Computed values

| compound | symmetry | case | functional | remark | RPBE Ead(OOH) [eV] |
|---|---|---|---|---|---|
| Pd16S7 | I-43m, no. 217 | (110) surface plane, slab: large | RPBE | - | 3.798 |
| AgAsS | Pnma, no. 62 | (100) surface plane | RPBE | relaxed again to a b axis 6% longer than its try's | 4.70 |
| CeCuAsH | P-3m1, no. 164 | (01-12) surface plane | RPBE | - | 2.29 |
| η6-Cu5Sn4 | C2 | - | RPBE | - | 3.55 |